First-principles data

crystal, symmetry, system, functional, mean atomic volume [A^3/atom]
GeSi5C6, P3m1, [11-20] axis strained uniaxially by -3%, LDA, 10.3